Computed values

crystal & space group & system & functional & result \\
\hline
I1 Mg1 P1 Zn1 & P3m1 & at a pressure of 8 GPa & DFT-r2SCAN & directional harmonic mean hole mass ⟨1/mh*⟩⁻¹ 0.645 m0 \\
tetragonal silicon disulfide & - & biaxially strained by -0.75% in the (001) plane & DFT (LDA) & strain energy per atom 0.188 meV/atom; mean biaxial stress (tension positive) -0.142 GPa \\